Calculated properties

1. C9H19O4PSi (P21): r²SCAN+rVV10 energy spacing of the two uppermost valence bands 0.00 eV